DFT results

With rev-vdW-DF2//r2SCAN+rVV10, we obtain for H2S on clean β-Si3N4(0001) (coverage 0.67 per nm², intact) (remark: not checked against measurements; the surface is metastable, as it has a lower form; at best metastable, as a reacted form is lower in r2SCAN+rVV10) an adsorption energy (negative if bound) of -1.42 eV.
Calculations on an O atom (bonded to 2 In and 2 Ga; 2.96 Å from the defect) at an O vacancy holding two H (charge 0; as two H on metals; the missing O was bonded to 2 In and 1 Zn; nearest metals In at 2.0 Å, In at 2.4 Å, Zn at 3.2 Å, Ga at 3.3 Å and Ga at 3.6 Å) in amorphous InGaZnO4 with r2SCAN (remark: such values missed their lab check; a learned potential made the glass) yield a NQCC C_Q for ¹⁷O of -1.59 MHz and an EFG asymmetry parameter η of 0.86.
With ωB97M-V//ωB97X-D3(BJ), we obtain for gaseous RuO2H (name: hydridodioxoruthenium) a ruthenium 4d content of the orbital containing the added electron in the relaxed negative ion of 63 %, a ruthenium 5s content of the orbital containing the added electron in the relaxed negative ion of 20 %, an oxygen 2p content of the orbital containing the added electron in the relaxed negative ion of 11 %, a hydrogen 1s content of the orbital containing the added electron in the relaxed negative ion of 5 % and an rms radius of the added electron's orbital at the anion equilibrium geometry of 1.4 Å.
With transition-state theory on r2SCAN+rVV10, we obtain for one H2O molecule in amorphous Ta2O5 (at one cell's bottleneck, in a ring of 6 Ta and 6 O atoms, centred 2.34 Å from the nearest atom of the undisturbed glass, closest contact H to O 1.69 Å) (remark: not checked against measurements; a learned potential made the glass; for the intact gas, which may also react with the glass; uncertain by an order of magnitude or more; a real film may be far more permeable) a log10 permeability coefficient (mol m⁻¹ s⁻¹ Pa⁻¹) for that cell at 200 °C, dilute gas of -15.3 and a log10 permeability coefficient (mol m⁻¹ s⁻¹ Pa⁻¹) for that cell at 400 °C, dilute gas of -15.4.
Calculations on the reaction O-H* + HfI4 → O-HfI3* + HI at a full inhibitor layer of (dimethylamino)trimethylsilane (bound by SiMe3(NMe2) + H* → SiC3H9* + C2H7N; 2.5 per nm²) on a-HfO2 slab with 6.7 surface OH per nm² (1.19 nm² cell, gas at 10 Pa) with transition-state theory on HSE06-D3(BJ)//r2SCAN+rVV10 (remark: not checked against measurements; one patch of a glass that a learned potential made; with estimated vibrations) yield a log₁₀ of the net reaction rate per surface site (s⁻¹) at 150 °C, side reactions ignored of -3.9, a log₁₀ of the net reaction rate per surface site (s⁻¹) at 250 °C, side reactions ignored of -0.9 and a log₁₀ of the net reaction rate per surface site (s⁻¹) at 350 °C, side reactions ignored of -0.7.
With vdW-DF2, we obtain for CH2 on the 0.25 ML fcc-O (2×2) precovered Ir(111) surface (coverage 0.98 per nm², intact) (remark: partly dissociated, with a bond stretched by over 18%; at best metastable, as a reacted form is lower in r2SCAN+rVV10) a shortest bond length between an C atom of the adsorbate and an Ir atom of the surface of 2.10 Å.
Calculations on single platinum adatom on suspended monolayer ZrS2 (1T polytype) without defects (where it lands) with r2SCAN+rVV10 (remark: this method missed its lab check) yield a perpendicular distance from the mid-plane of the sheet of 1.92 Å.
Calculations on iPrOH adsorbed on Ru(0001), with a full layer of H in fcc hollows (coverage 0.99 per nm², intact) with r2SCAN+rVV10 (remark: not checked against measurements) yield an adsorption energy (negative if bound) of -0.43 eV.
Calculations on a free-standing ZrO2 slab (parent phase: monoclinic P21/c, orientation: (110), cation layers: 8) (with 1 NH3 taken up on each face per 39 Å² cell) with one-shot HSE06 on r2SCAN+rVV10 orbitals and geometries (remark: not checked against measurements; sensitive to the arrangement of H; the k-mesh can miss a band edge) yield an electron affinity (EA) based on the bulk conduction band edge, averaged over the top and bottom surfaces of 0.29 eV.
Calculations on the reaction Ru(dmbd)(CO)3 → Ru(dmbd)(CO)2* + CO* (Ru(dmbd)(CO)3 = tricarbonyl(2,3-dimethylbutadiene)ruthenium) at a full inhibitor layer of butylphosphonic acid (bound by BuPO3H2 → PC4H10O3* + ½ H2; 5.6 per nm²), less one molecule per cell, on bare TiN(100) (1.78 nm² cell, gas at 10 Pa) with transition-state theory on optB88-vdW//r2SCAN+rVV10 (remark: not checked against measurements; from a constrained structure, not a true saddle; its electronic state is in doubt; the final products' energy is unknown; with estimated vibrations) yield a log₁₀ of the net reaction rate per surface site (s⁻¹) at 150 °C, side reactions ignored of -48.8, a log₁₀ of the net reaction rate per surface site (s⁻¹) at 250 °C, side reactions ignored of -40.0 and a log₁₀ of the net reaction rate per surface site (s⁻¹) at 350 °C, side reactions ignored of -34.0.
Calculations on the (Si(Al)–H(i)) defect complex in α-Al2O3 [No. 167] (charge +1, spin 1/2, about C1 symmetry, nucleus: O with 4 Al at 1.87 to 1.97 Å and 1 H at 2.01 Å, 2.01 Å from the atom with the most spin) with HSE06 (remark: this charge is never the stable one) yield a p-orbital spin population in the atom's PAW sphere of 0.045 electrons.
Calculations on the (F(O)–P(Si)) defect complex in low quartz (O2Si) (charge +1, spin 1/2, about C1 symmetry, nucleus: F with 1 Si at 1.59 Å, part of the defect, 2.87 Å from the atom with the most spin) with HSE06 (remark: this charge is never the stable one; in a test radical the isotropic part was over 25% off the all-electron value) yield a ¹⁹F principal hyperfine coupling constant (smallest in magnitude) of 11.6 MHz, a principal value of A(¹⁹F) with the second-largest magnitude of 11.7 MHz, a largest-magnitude ¹⁹F HFC tensor principal component of 18.9 MHz and an AFC^core(¹⁹F) of -0.34 MHz.
Calculations on an isolated pair of neutral He and Pt atoms (lowest electronic state found) with scalar-relativistic r2SCAN yield a highest occupied molecular orbital (HOMO) energy at r = 0.1 Å of -6.73 eV, a highest occupied molecular orbital (HOMO) energy at r = 0.125 Å of -6.73 eV, a highest occupied molecular orbital (HOMO) energy at r = 0.15 Å of -6.73 eV, a highest occupied molecular orbital (HOMO) energy at r = 0.2 Å of -6.76 eV, a highest occupied molecular orbital (HOMO) energy at r = 0.25 Å of -6.82 eV and a highest occupied molecular orbital (HOMO) energy at r = 0.3 Å of -6.90 eV.
With RPBE//rev-vdW-DF2, we obtain for the reaction SiCl2I* → SiClI* + Cl* on Si-terminated tetragonal MoSi2(112) (remark: not checked against measurements) a reaction energy at infinite separation of the adsorbed species of -0.22 eV.
With HSE06 on r2SCAN geometries, we obtain for AlN [No. 186] (wurtzite structure, under a constant hydrostatic pressure of 8 GPa, in shear on (0001) along [1-100], other stresses relaxed, stress and strain counted from the hydrostatic state) (remark: on a coarse k-mesh that may miss the band edges) an Eg at σ_max(r2SCAN) of 4.72 eV.
Calculations on amorphous La2O3 with one added Mo atom (charge +4, Fermi level at mid-gap, mean over cells' lowest sites) with PBEsol on r2SCAN geometries (remark: not checked against measurements; a learned potential made the glass; the glass settled further in some cells; this method may prefer other sites) yield an E_sol vs. bulk Mo of 0.57 eV and an E_sol vs. isolated Mo atom of -6.55 eV.